Computed values

Q: What does rev-vdW-DF2 give for Sb in place of one Si atom 3.4 Å below the Si/Ti-terminated TiSi(210) surface (axes b < c < a) (remark: this method missed its lab check on pure metals)?
A: The ΔE for host + SbH3(g) → host with Sb in place of one Si + 3/2 H2(g) + Si(s) is 0.45 eV and the E_seg (vs. equivalent site 5.0 Å deep, negative when this site is preferred) is 0.08 eV.

Task: estimate the optB86b-vdW on r2SCAN geometries result for Nb impurity in Mo2C (molybdenum carbide) (space group Pbcn, no. 60) (chemical-potential range limited by precipitation of the pure elements or by vacancies forming spontaneously, without other compounds as competing phases) (remark: not checked against measurements).
Answer: Q_int (equilibrium, Mo-rich, from the most stable site) 7.02 eV and Q_int (equilibrium, C-rich, from the most stable site) 7.30 eV

Task: estimate the PBEsol result for the band of the umbrella of CH3 bonded to Si (2 modes per cell) at the reacting site after the step SiMe3* → SiMe2* + Me* (earlier: SiMe3(NMe2) dissociates at its bond to NMe2) on bare Ru(0001) (1.0 nm² cell) (remark: not checked against measurements; the product may have lower forms).
Answer: infrared intensity I⊥ (per cell, field perpendicular to the surface plane) 8.9 km/mol

Task: estimate the r2SCAN+rVV10//rev-vdW-DF2 result for SiH3 adsorbed on the Si-terminated (111) face of NiSi2 after preadsorption of 5.2 CH3 species per nm² (supercell area of 1.15 nm²) (remark: the same calculation in rev-vdW-DF2 missed its lab check on clean surfaces).
Answer: formation energy referenced to gas-phase SiH4 and H2 -0.55 eV and ΔE_ads relative to the clean surface (positive = weaker adsorption) 0.20 eV

Task: estimate the r2SCAN+rVV10 result for a cluster of 3 magnesium atoms on a silanized, (101)-oriented α-cristobalite SiO2 substrate with 2.4 trimethylsilyloxy and 2.4 OH groups per square nanometre (most stable cluster geometry obtained, surface reaction not included) (remark: this method missed its lab check; an atom lies within the surface; may include a change of the surface itself; includes the cost of raising sunken adatoms to the surface).
Answer: Eb/n relative to isolated adatoms (positive = attractive) 0.25 eV and E_(N−1) + E1 − EN (adsorbed clusters and isolated adatom) 0.64 eV

Task: estimate the r2SCAN result for Pd at the Σ5 symmetric tilt grain boundary with [001] tilt axis and (310) GB plane in bcc Mo (substitutional at the most open Mo site, one solute per 0.78 nm²) (remark: this method missed its lab check).
Answer: segregation energy relative to a substitutional site in bulk Mo (negative = favorable segregation) -0.82 eV

Task: estimate the r2SCAN result for an O atom (bonded to 2 In and 1 Ga; 3.76 Å from the defect) at interstitial H (charge -1; as H on metal; nearest metals Ga at 1.7 Å, Ga at 1.9 Å, Ga at 2.8 Å, Ga at 2.9 Å and In at 3.3 Å) in amorphous In-Ga-Zn oxide (In:Ga:Zn = 3:2:1) (remark: not checked against measurements; a learned potential made the glass; usually not the lowest form at this charge; without the cell's charged background, about 0.2 eV higher per unit of positive charge; with the core hole its sign may differ).
Answer: O 1s binding energy shift in the initial-state approximation, relative to the O mean in the pristine film -0.01 eV and defect-induced initial-state shift in the O 1s binding energy of the same atom -0.03 eV

Q: What does rev-vdW-DF2 give for an atom of nitrogen bound to the silicon-terminated (111) face of CoSi2 already covered with 5.4 SiCl units per square nanometer (supercell area of 1.12 nm²) (remark: the surface itself rearranges)?
A: The adsorption-induced work function change is 0.11 eV.

Task: estimate the BEEF-vdW on rev-vdW-DF2 geometries result for an ordered monolayer of the amine C6H7N (R-NH2 → RNH2*, R = phenyl) on bare (0001)-oriented titanium surface (molecules packed at 3.37 per nm², 1 to a cell) (remark: not checked against measurements; r2SCAN+rVV10's magnetism here may be an artefact).
Answer: surface work function prior to functionalisation 4.53 eV

Task: estimate the r2SCAN result for the (V_O–Ca_Ga) defect complex in β-Ga2O3 (space group C2/m, no. 12) (q = +1, sites: Ga (4 O at 1.84–1.87 Å), O (3 Ga at 1.84–1.94 Å), Ga (6 O at 1.94–2.07 Å)).
Answer: Ga Bader charge (one atom, 3.2 Å from the defect center) 1.92 e, O Bader charge (one atom, 3.5 Å from the defect center) -1.31 e, O Bader charge (one atom, 3.7 Å from the defect center) -1.33 e, mean QTAIM charge q(O) of 2 atoms 3.8 Å from the centre of the defect -1.32 e, O Bader charge (one atom, 3.9 Å from the defect center) -1.31 e and O Bader charge (one atom, 4.2 Å from the defect center) -1.31 e

Task: estimate the LAK on r2SCAN geometries result for an O atom (bonded to 1 In, 1 Ga and 1 Zn; 3.14 Å from the defect) at an O vacancy (charge +2; the missing O was bonded to 2 In and 1 Ga; nearest metals Ga at 1.8 Å, In at 2.4 Å, In at 2.6 Å, Zn at 3.2 Å and In at 3.5 Å) in a-In–Ga–Zn–O with cation ratio In:Ga:Zn = 5:1:6 (remark: such values missed their lab check; a learned potential made the glass).
Answer: ¹⁷O quadrupolar coupling constant C_Q 4.14 MHz

Task: estimate the PBEsol on HSE06 geometries result for the (Ta_Hf–Mg_Hf) defect complex in ordered Hf0.5Zr0.5O2 (space group Pc, no. 7) (polar orthorhombic phase, Hf and Zr in alternate (001) planes, charge -2, spin 1/2, about C1 symmetry, nucleus: O with 1 Ta at 2.12 Å, 2 Zr at 2.15 to 2.23 Å and 1 Hf at 2.25 Å, 2.12 Å from the atom with the most spin).
Answer: ¹⁷O hyperfine coupling (Axx + Ayy + Azz)/3 1.46 MHz, anisotropic ¹⁷O hyperfine coupling constant b (A∥ = a + 2b) -3.08 MHz, CQ(¹⁷O) 0.91 MHz and net spin within the atom's Voronoi cell 0.038 electrons